Simulation summary

When Pd$_7$InBi$_2$ intermetallic (space group I4/mmm) is calculated with r²SCAN, the reflectivity (450 nm) is 56 %, the reflectivity (550 nm) is 64 %, the reflectivity (633 nm) is 66 % and the reflectivity (650 nm) is 66 %.
We ran r²SCAN on La$_3$RhPt intermetallic (space group P2$_1$/m) and found that its reflectivity (450 nm) is 44 %, its reflectivity (550 nm) is 50 %, its reflectivity (633 nm) is 53 % and its reflectivity (650 nm) is 54 %.